DFT results

1. Ni4Cu3 (I4/mmm), on the lattice of Zn4Cu3: DFT (r2SCAN) calculated band gap 0.00 eV
2. Au3Cu (Pmmn): DFT-PBEsol heat of formation -0.01 eV per atom [experiment: Au3Cu (phase not stated): formation enthalpy -16.1 kJ/mol (298 K)]
3. Na2HF (P4/mmm): hybrid DFT (HSE06) calculated band gap 4.85 eV
4. Na3TeF (Pm-3m), biaxially strained by +1% in the (001) plane: LMBJ CBM effective mass 0.37 m₀